At the SG4 level, BiMg6NSb (space group #216) (biaxial ε∥ = +2%, (001) plane) shows a V/N of 19.9 Å³ per atom.
According to SG4, CrTiV2 (space group #71) has a V/N of 13.3 Å³ per atom.